electron-impact ion-pair formation from gas-phase CHF₂CH₂ giving C₂H₃F⁺ and F⁻, parent molecule: 2,2-difluoroethyl radical
functional: ωB97M-V//ωB97X-D3(BJ)
remark: not checked against measurements
thermochemical threshold energy at 0 K: 9.03 eV

silanol-terminated SiO₂ (α-cristobalite, (101) face) with 4.9 single ≡Si–OH sites per nm², Hf atom (in C8H23HfN4; bonded to 4 N, and to 2 O of the surface) of the adsorbed product of the step O-Hf(NEtMe)3* + Me2NNH2 → O-Hf(NEtMe)2(NHNMe2)* + HNEtMe (earlier: Hf(NEtMe)4 binds at O-H and loses NEtMe as HNEtMe), at a coverage of 0.61/nm²
functional: r2SCAN ΔSCF on r2SCAN+rVV10 geometries
remark: not checked against measurements; the product may have lower forms; less sure for a transition metal in a compound
core-level Hf 4f7/2 binding-energy shift (relative to Hf bonded to 4 N in gaseous Hf(NEtMe)4): 0.65 eV
initial-state part of the Hf 4f7/2 shift (relative to Hf bonded to 4 N in gaseous Hf(NEtMe)4): 1.07 eV
final-state (screening) part of the Hf 4f7/2 shift (relative to Hf bonded to 4 N in gaseous Hf(NEtMe)4): -0.42 eV

alpha-Al₂O₃, carbon-for-aluminum substitution (C_Al)
functional: HSE
remark: an unsure finite-size correction; the host's gap may be too narrow; this method missed its lab check
transition level above valence band (-4/-5): 6.67 eV
transition level below conduction band (-4/-5): 1.44 eV

gas-phase reaction Br2 → 2 Br
functional: optB88-vdW//PBE0-D3(BJ)
remark: not checked against measurements
reaction enthalpy at 298 K: 203.2 kJ/mol

Si-doped polar orthorhombic Hf₀.₅Zr₀.₅O₂ (Pca2₁) with Si on 3.12% of cation sites, σ = 0, single SQS configuration, Zr₁₆Hf₁₅SiO₆₄
functional: HSE
remark: not checked against measurements
lattice constant a: 5.249 Å
lattice constant b: 5.028 Å
lattice constant c: 5.070 Å

amorphous InGaZnO4, O atom (bonded to 2 In, 1 Ga and 1 Zn; 3.86 Å from the defect) at interstitial H (charge -1; as H on metal; nearest metals Zn at 1.6 Å, Zn at 1.7 Å, Ga at 2.5 Å, Ga at 2.8 Å and In at 3.5 Å)
functional: r²SCAN
remark: not checked against measurements; a learned potential made the glass; usually not the lowest form at this charge; includes a lasting rearrangement of the glass; without the cell's charged background, about 0.2 eV higher per unit of positive charge; with the core hole its sign may differ
initial-state O 1s binding-energy shift (relative to its element's mean in the defect-free film): 0.30 eV
initial-state O 1s binding-energy shift (relative to the same atom without the defect): -0.07 eV

bilayer of GaSe-type Ga2SSe (Se-Ga-Ga-S from the bottom) on H-MoTe2 in AbA AbbA stacking, anion positions in capital letters, lowest plane first, strained to remove the lattice mismatch
functional: HSE06-D3(BJ) on r2SCAN+rVV10 geometries
remark: not checked against measurements; sensitive to the layer spacing, which this method didn't relax
energy relative to AbA BccB stacking: 131.47 meV per unit cell

gaseous AlFCl2, name: dichlorofluoroaluminium
functional: ωB97M-V//ωB97X-D3(BJ)
change in the cation's energy on relaxing from the neutral's geometry: -0.60 eV
change in the anion's energy on relaxing from the neutral's geometry: -1.03 eV